{"formula": "single Pt adatom at an A step (with a square microfacet) of Ir(111)", "xc": "GGA-PBEsol", "energy at the lower step edge relative to the terrace [eV]": -1.367}
{"formula": "a single Ta adatom at an A step (with a square microfacet) of Rh(111)", "xc": "RPBE", "remark": "the adatom is metastable, as it's lower once it enters or rearranges the surface", "energy at the lower step edge relative to the terrace [eV]": -1.082}
{"formula": "single Pd adatom at a close-packed step on vicinal Cu(100)", "xc": "r²SCAN+rVV10", "energy at the lower step edge relative to the terrace [eV]": -0.512}
{"formula": "single Pt adatom at a close-packed step on vicinal Au(100)", "xc": "RPBE", "remark": "the adatom is metastable, as it's lower once it enters or rearranges the surface", "energy at the lower step edge relative to the terrace [eV]": -0.133}